{"formula": "bismuth tungsten oxide", "sg": "C2/m, no. 12", "case": "-3% biaxial strain in the (100) plane, other dimensions held", "xc": "DFT-HSE06", "calculated smallest direct gap [eV]": 3.050}
{"formula": "BaPd2Ga", "sg": "R-3m", "xc": "DFT-PBEsol", "near-Fermi-level density of states (DOS, window half-width ≈ 0.2 eV) [states/eV per atom]": 0.473, "Fermi-surface average of vF [10⁵ m/s]": 5.087}
{"formula": "Ag2SnPbTe4", "sg": "Fmm2, no. 42", "xc": "DFT-r2SCAN", "mean atomic volume [Å³/atom]": 37}
{"formula": "NaNbSe2", "sg": "P-6m2, no. 187", "xc": "HISS+SOC", "stiffness matrix element C33 [GPa]": 134.9, "stiffness matrix element C44 [GPa]": 26.78, "Voigt-Reuss-Hill Poisson ratio ν_VRH": 0.261, "longitudinal sound velocity vl (polycrystalline) [km/s]": 4.735, "polycrystalline shear wave velocity [km/s]": 2.693, "ΘD (elastic) [K]": 327.4}
{"formula": "CoAu3Ta4", "sg": "P-3m1, no. 164", "xc": "DFT-r2SCAN", "ΔEf [eV per atom]": 0.5}
{"formula": "Cd4MnPd5", "sg": "P4/mmm, no. 123", "case": "spins ferromagnetic", "xc": "DFT-HSE06", "magnetization M [μB/atom]": 0.5}
{"formula": "InAlS2", "sg": "I-42d, no. 122", "xc": "DFT-HSE06", "ΔEf [eV per atom]": -0.8}
{"formula": "FeIn2", "sg": "Fddd, no. 70", "xc": "DFT-PBEsol", "remark": "not the ground state", "magnetization M [μB/atom]": 0.6}
{"formula": "Rb2K2AuBr2Cl", "sg": "P2/m, no. 10", "case": "+2.4% biaxial strain in the (001) plane", "xc": "BEEF-vdW", "E_strained − E_unstrained [meV atom⁻¹]": 2.387, "average in-plane stress (tensile positive) [GPa]": 0.411}
{"formula": "KZn4As3", "sg": "P4/mmm, no. 123", "xc": "DFT-HSE06", "ΔEf [eV per atom]": -0.4}
{"formula": "MnFe5Al4", "sg": "P4/mmm", "xc": "DFT-r2SCAN", "near-Fermi-level density of states (DOS, window half-width ≈ 0.2 eV) [states/eV per atom]": 0.736, "spin polarization near EF [%]": -8.34, "largest on-site spin moment [μ_B]": 2.545}
{"formula": "Sc2Ni9Ga", "sg": "P4/mmm, no. 123", "xc": "DFT-HSE06", "remark": "doubtful: the cells may be in different spin or electronic states, so their differences needn't come from the stated change", "mean atomic volume [Å³/atom]": 12}
{"formula": "CuAgC8N6", "sg": "Cm, no. 8", "xc": "r²SCAN+D3(BJ)", "calculated smallest direct gap [eV]": 3.072}
{"formula": "As2SeSBr2", "sg": "Pm", "xc": "DD-r²SCANH", "calculated smallest direct gap [eV]": 1.930}
{"formula": "C20H14F4O4", "sg": "P-1", "case": "at 0.5 GPa", "xc": "DD-r²SCANH", "calculated smallest direct gap [eV]": 4.926}
{"formula": "Zr6CN5", "sg": "C2/m, no. 12", "case": "+2% uniaxial strain along [010]", "xc": "DFT-PBEsol", "near-Fermi-level density of states (DOS, window half-width ≈ 0.4 eV) [states/eV per atom]": 0.287, "E_strained − E_unstrained [meV atom⁻¹]": 5.628, "tension-positive uniaxial stress [GPa]": 7.549}
{"formula": "La2YIn3S6", "sg": "C2/m, no. 12", "case": "+2.25% biaxial strain in the (010) plane, other dimensions held", "xc": "DFT-HSE06", "remark": "doubtful", "electron effective mass [m_0]": 1.47}
{"formula": "Al6BAs7", "sg": "R3m, no. 160", "case": "+2.25% biaxial strain in the (0001) plane", "xc": "DFT-HSE06", "out-of-plane strain ε⊥ for the (0001) orientation [%]": -1.024}
{"formula": "ErPdAs2", "sg": "P4/nmm, no. 129", "case": "on the lattice of UPdAs2", "xc": "PET-OMat-S (machine-learned potential)", "G_Hill [GPa]": 43.05, "polycrystalline Young's modulus (Hill) [GPa]": 113.0, "stiffness matrix element C11 [GPa]": 150.1, "stiffness matrix element C12 [GPa]": 76.20, "stiffness matrix element C13 [GPa]": 81.45, "stiffness matrix element C33 [GPa]": 129.7}
{"formula": "Fe4Co3Mn", "sg": "I4/mmm", "xc": "DFT-PBEsol", "near-Fermi-level density of states (DOS, window half-width ≈ 0.2 eV) [states/eV per atom]": 0.941, "spin polarization near EF [%]": 23.00, "largest on-site spin moment [μ_B]": 2.556, "magnetocrystalline anisotropy energy (positive for an easy axis) [meV atom⁻¹]": -0.033, "K_MCA (> 0 for an easy axis) [MJ/m³]": -0.475, "orbital magnetic moment of the most magnetic element [μ_B]": 0.052}
{"formula": "octafluoronaphthalene (C10F8)", "case": "at 0.5 GPa", "xc": "revPBE0", "calculated Eg [eV]": 4.7}
{"formula": "Al2B6N5P3", "sg": "P3m1, no. 156", "xc": "AM05", "remark": "doubtful: it includes the strain energy of another functional's geometry", "ΔEf [eV per atom]": -0.6}
{"formula": "WRh2Co", "sg": "Ama2, no. 40", "xc": "HSE12", "calculated Eg [eV]": 0.0}
{"formula": "Hf4ZrFe5", "sg": "P4/mmm, no. 123", "xc": "MS-PBEl", "near-Fermi-level density of states (DOS, window half-width ≈ 0.2 eV) [states/eV per atom]": 0.226}
{"formula": "C6H4Br2O2Se", "sg": "Pc, no. 7", "xc": "r²SCAN+D3(BJ)", "remark": "without LO-TO splitting", "maximum zone-center phonon frequency (no LO-TO splitting) [cm-1]": 3140}
{"formula": "Pt3AgIn2", "sg": "P4/mmm, no. 123", "xc": "WC", "remark": "doubtful: it includes the strain energy of another functional's geometry", "ΔEf [eV per atom]": -0.3}
{"formula": "W6SnPb", "sg": "Pm-3", "xc": "DFT-r2SCAN", "ΔEf [eV per atom]": 0.6}
{"formula": "Hg5S4Te", "sg": "I-4", "xc": "DFT-r2SCAN", "R(589 nm) [%]": 30.43, "refractive index at 589 nm": 3.240, "absorption index k at 589 nm": 0.807, "refractive index at 193 nm": 1.938, "absorption index k at 193 nm": 1.361}
{"formula": "Al4MnPd5", "sg": "P4/mmm, no. 123", "xc": "DFT-HSE06", "remark": "not the ground state", "spin polarization near EF [%]": -5.80, "largest on-site spin moment [μ_B]": 4.513}
{"formula": "Ti2Ir3CuSi4", "sg": "P-4m2", "xc": "LAK", "near-Fermi-level density of states (DOS, window half-width ≈ 0.2 eV) [states/eV per atom]": 0.609}
{"formula": "Ge2SnSSe5", "sg": "Cm, no. 8", "case": "on the lattice of Hf2SnSSe5", "xc": "rev-vdW-DF2", "remark": "doubtful: the gap is so narrow that the bands may be crossed or inverted", "calculated smallest direct gap [eV]": 0.362}
{"formula": "Cr2NiPt5", "sg": "I4/mmm, no. 139", "xc": "DFT-HSE06", "magnetization M [μB/atom]": 1.1}